Q: What does HSE06 give for Pt₄P₃N₅ (R3) (remark: doubtful)?
A: The energy of mixing from PtN2 and PtP2 in the Pa-3 structure is 30.36 meV/atom.